Computed values

1. amorphous SiO₂ slab with a coverage of 4.1 OH nm⁻², holding the O-Ru(PhEt)(Et-chd·H)* complex from addition of Ru(PhEt)(Et-chd) to O-H*, reaction Ru(PhEt)(Et-chd·H)* + H2 → RuH(PhEt)(Et-chd·H)* + H* (with that H on an atom that held the fragment), cell footprint 1.45 nm²: r²SCAN+rVV10 (remark: a product has no bond to the surface, and might desorb; one patch of a glass that a learned potential made; other bonds change too; the precursor's own reaction is doubtful; the slab has a lower form) d_H-O (new bond, product state) 1.01 angstrom, d_Ru-H (new bond, product state) 1.61 angstrom
2. non-crystalline Si₃N₄ with 4.3 surface NH₂ and 4.3 surface NH per square nanometer, reaction N-H* + RuO4 → N-RuO3(OH)*, cell footprint 1.16 nm²: r²SCAN+rVV10 (remark: its edge-sharing tetrahedra may be unusually reactive; one patch of a glass that a learned potential made; the slab has a lower form) d_H-O (new bond, product state) 0.96 angstrom, d_Ru-N (new bond, product state) 2.11 angstrom
3. a-TiO₂ with a surface OH coverage of 4.1 per nm², reaction BuSH → SBu* + H* (by S-H scission; BuSH = butanethiol), cell footprint 1.46 nm²: r²SCAN+rVV10 (remark: one patch of a glass that a learned potential made; the product is barely a minimum) d_H-O (new bond, product state) 1.07 angstrom, d_S-Ti (new bond, product state) 2.45 angstrom
4. a-Si₂N₂O (NH₂: 1.7 nm⁻², OH: 3.4 nm⁻², NH: 3.4 nm⁻²), reaction O-H* + MoOCl4 → O-MoCl4(OH)*, cell footprint 1.18 nm²: r²SCAN+rVV10 (remark: its edge-sharing tetrahedra may be unusually reactive; one patch of a glass that a learned potential made; the product is barely a minimum; the slab has a lower form) d_H-O (new bond, product state) 1.05 angstrom, d_Mo-O (new bond, product state) 1.90 angstrom
5. Cu2O(100) with 5.6 bridging OH per nm² (a model of copper's native oxide), reaction Ru(EtCp)(NC4H4) → C11H12NRu* + H* (by C-H scission; Ru(EtCp)(NC4H4) = (ethylcyclopentadienyl)(pyrrolyl)ruthenium), 1.43 nm² cell: r²SCAN+rVV10 d_H-O (new bond, product state) 0.98 angstrom, d_C-Cu (new bond, product state) 1.89 angstrom
6. amorphous WO₃ with an OH density of 4.1 nm⁻², as a model of native W oxide, reaction H2 → H* + H*, cell footprint 1.46 nm²: r²SCAN+rVV10 (remark: one patch of a glass that a learned potential made) d_H-O (new bond, product state) 0.97 angstrom, d_H-W (new bond, product state) 1.70 angstrom
7. a-Al₂O₃ with a surface OH coverage of 7.2 per nm², reaction C2H5S* → C2H4 + S* + H* at a full inhibitor layer of ethanethiol (bound by EtSH + OH* → C2H5S* + H2O; 4.5 per nm²), cell footprint 1.11 nm²: r²SCAN+rVV10 (remark: one patch of a glass that a learned potential made; the slab has a lower form) d_H-O (new bond, product state) 0.97 angstrom
8. a-Ta₂O₅ with a surface OH coverage of 4.7 per nm², reaction C3H9Si* + H2 → C3H10Si + H* at a full inhibitor layer of (dimethylamino)trimethylsilane (bound by SiMe3(NMe2) + H* → SiC3H9* + C2H7N; 3.9 per nm²), cell footprint 1.27 nm²: r²SCAN+rVV10 (remark: one patch of a glass that a learned potential made; the slab has a lower form) d_H-O (new bond, product state) 0.96 angstrom
9. TiN(111) fully covered by NH groups sitting where the next N atoms would be, reaction N-H* + RuO4 → N* and (RuO4·H)*, cell footprint 0.93 nm²: r²SCAN+rVV10 d_H-O (new bond, product state) 0.98 angstrom
10. a-HfO₂ with a surface OH coverage of 6.7 per nm², reaction C3H9Si* + H2 → C3H10Si + H* at a full inhibitor layer of (dimethylamino)trimethylsilane (bound by SiMe3(NMe2) + H* → SiC3H9* + C2H7N; 2.5 per nm²), cell footprint 1.19 nm²: r²SCAN+rVV10 (remark: one patch of a glass that a learned potential made) d_H-O (new bond, product state) 0.96 angstrom
11. bare RuO2(110), reaction H2 → H* + H*, 1.18 nm² cell: r²SCAN+rVV10 (remark: r2SCAN+rVV10's magnetism here may be an artefact) d_H-O (new bond, product state) 0.97 angstrom
12. AlN(0001) with its topmost Al atoms 75% NH₂-capped and 25% NH₃-capped, following MoO₂Cl₂ chemisorption via N-H* + MoO₂Cl₂ → N-MoO₂Cl* + HCl, reaction MoO2Cl* + H2 → MoHOCl(OH)*, cell footprint 1.00 nm²: r²SCAN+rVV10 (remark: the polar slab has an unscreened field; the precursor's own reaction is doubtful; the reference surface relaxed to a lower form) d_H-O (new bond, product state) 0.96 angstrom, d_Mo-H (new bond, product state) 1.75 angstrom
13. amorphous MoO3 with 4.1 OH per nm² (a model of molybdenum's native oxide), carrying the product of O-H* + MoO2Cl2 → O-MoO2Cl* + HCl, reaction MoO2Cl* + H2 → (MoO2Cl·H2)* (with its H-H bond parted), cell footprint 1.46 nm²: r²SCAN+rVV10 (remark: one patch of a glass that a learned potential made; the path was followed in a higher electronic state; the precursor's own reaction is doubtful) length of the new H-O bond in the product (shorter of two) 0.97 Å, length of the new H-O bond in the product (longer of two) 0.98 Å
14. hydroxylated monoclinic ZrO2(-111), with 4.5 bridging OH per nm², reaction Hacac → acac* + H* (by O-H scission; Hacac = acetylacetone (enol)), 1.33 nm² cell: r²SCAN+rVV10 d_H-O (new bond, product state) 0.98 angstrom, d_O-Zr (new bond, product state) 2.23 angstrom
15. wurtzite CoO(0001) with 5.7 bridging OH per nm² (a model of native cobalt oxide), reaction EtOH → OEt* + H* (by O-H scission; EtOH = ethanol), cell footprint 1.40 nm²: r²SCAN+rVV10 d_H-O (new bond, product state) 1.03 angstrom, d_O-Co (new bond, product state) 1.93 angstrom